DFT results

amorphous InGaZnO₄ generated with a cooling rate of 3 K/ps, Ga atom (bonded to 5 O; 2.23 Å from the defect) at an O vacancy holding one H (charge -1; as H on metal; the missing O was bonded to 1 In, 1 Ga and 2 Zn; nearest metals Zn at 1.6 Å, Zn at 1.9 Å, Ga at 2.2 Å, In at 2.6 Å and Ga at 3.0 Å) by DFT-r2SCAN (remark: not checked against measurements; a learned potential made the glass; metals trap two of the electrons, and in HSE06 such forms are almost never as stable as charge +1; without the cell's charged background, about 0.2 eV higher per unit of positive charge; with the core hole its sign may differ) → initial-state Ga 1s binding-energy shift (relative to its element's mean in the defect-free film) 0.61 eV, initial-state Ga 1s binding-energy shift (relative to the same atom without the defect) 0.38 eV
amorphous gallium zinc oxide with an atomic Ga:Zn ratio of 5:1, Ga atom (bonded to 4 O; 2.30 Å from the defect) at interstitial H (charge -1; as a hydroxyl; nearest metals Ga at 2.3 Å, Zn at 2.4 Å, Ga at 2.5 Å, Ga at 2.6 Å and Ga at 2.7 Å) by DFT-r2SCAN (remark: not checked against measurements; a learned potential made the glass; metals trap two of the electrons, and in HSE06 such forms are almost never as stable as charge +1; includes a lasting rearrangement of the glass; without the cell's charged background, about 0.2 eV higher per unit of positive charge; with the core hole its sign may differ) → initial-state Ga 1s binding-energy shift (relative to its element's mean in the defect-free film) 0.71 eV, initial-state Ga 1s binding-energy shift (relative to the same atom without the defect) 0.30 eV
amorphous indium gallium oxide with an atomic In:Ga ratio of 1:1, Ga atom (with a share of the trapped electrons; neighbours O at 1.88, 1.88 and 1.88 Å; nearest metal In at 2.97 Å; 1.67 Å from the defect) at an O vacancy (charge 0; the missing O was bonded to 2 In and 1 Ga; nearest metals Ga at 1.7 Å, In at 1.9 Å, In at 2.0 Å, Ga at 3.7 Å and In at 3.7 Å) by DFT-r2SCAN (remark: not checked against measurements; a learned potential made the glass; the structure isn't a minimum in HSE06; with the core hole its sign may differ) → initial-state Ga 1s binding-energy shift (relative to its element's mean in the defect-free film) 0.34 eV, initial-state Ga 1s binding-energy shift (relative to the same atom without the defect) 0.47 eV
a-InGaZnO (In:Ga:Zn = 2:1:1), Ga atom (with a share of the trapped electrons; neighbours O at 1.89, 2.01 and 2.06 Å; nearest metal Ga at 2.63 Å; 1.43 Å from the defect) at an O vacancy (charge 0; the missing O was bonded to 2 Ga and 1 Zn; nearest metals Ga at 1.4 Å, Ga at 1.5 Å, Zn at 2.1 Å, Ga at 2.8 Å and Ga at 3.7 Å) by DFT-r2SCAN (remark: not checked against measurements; a learned potential made the glass; with the core hole its sign may differ) → initial-state Ga 1s binding-energy shift (relative to its element's mean in the defect-free film) 0.52 eV, initial-state Ga 1s binding-energy shift (relative to the same atom without the defect) 0.23 eV
a-InGaZnO (In:Ga:Zn = 1:3:2), Ga atom (bonded to 4 O; 3.74 Å from the defect) (the higher in shift of 2 such) at an O vacancy (charge 0; the missing O was bonded to 3 Ga; nearest metals Ga at 1.4 Å, Ga at 1.7 Å, Ga at 2.1 Å, Ga at 3.5 Å and Ga at 3.5 Å) by DFT-r2SCAN (remark: not checked against measurements; a learned potential made the glass; with the core hole its sign may differ) → initial-state Ga 1s binding-energy shift (relative to its element's mean in the defect-free film) 0.45 eV, initial-state Ga 1s binding-energy shift (relative to the same atom without the defect) 0.46 eV
amorphous Ga2O3, Ga atom (bonded to 4 O; 2.54 Å from the defect) at an O vacancy holding two H (charge +2; as one H on metal and a hydroxyl; the missing O was bonded to 3 Ga; nearest metals Ga at 1.8 Å, Ga at 1.9 Å, Ga at 2.4 Å, Ga at 3.1 Å and Ga at 3.5 Å) by DFT-r2SCAN (remark: not checked against measurements; a learned potential made the glass; without the cell's charged background, about 0.2 eV higher per unit of positive charge; with the core hole its sign may differ) → initial-state Ga 1s binding-energy shift (relative to its element's mean in the defect-free film) 0.61 eV, initial-state Ga 1s binding-energy shift (relative to the same atom without the defect) 0.27 eV
amorphous Ga-Zn oxide (Ga:Zn = 1:2), Ga atom (bonded to 4 O; 3.65 Å from the defect) at an O vacancy (charge +2; the missing O was bonded to 1 Ga and 2 Zn; nearest metals Zn at 2.1 Å, Ga at 2.5 Å, Zn at 2.5 Å, Ga at 2.6 Å and Ga at 3.7 Å) by DFT-r2SCAN (remark: not checked against measurements; a learned potential made the glass; without the cell's charged background, about 0.2 eV higher per unit of positive charge; with the core hole its sign may differ) → initial-state Ga 1s binding-energy shift (relative to its element's mean in the defect-free film) -0.10 eV, initial-state Ga 1s binding-energy shift (relative to the same atom without the defect) 0.01 eV
amorphous gallium zinc oxide with an atomic Ga:Zn ratio of 1:5, Ga atom (with a share of the trapped electrons; neighbours O at 1.90, 1.93 and 1.97 Å; nearest metal Zn at 2.41 Å; 2.93 Å from the defect) at an O vacancy holding one H (charge -1; as H on metal; the missing O was bonded to 1 Ga and 2 Zn; nearest metals Zn at 1.8 Å, Zn at 2.1 Å, Zn at 2.7 Å, Zn at 2.7 Å and Ga at 2.9 Å) by DFT-r2SCAN (remark: not checked against measurements; a learned potential made the glass; metals trap two of the electrons, and in HSE06 such forms are almost never as stable as charge +1; without the cell's charged background, about 0.2 eV higher per unit of positive charge; with the core hole its sign may differ) → initial-state Ga 1s binding-energy shift (relative to its element's mean in the defect-free film) 0.15 eV, initial-state Ga 1s binding-energy shift (relative to the same atom without the defect) 0.36 eV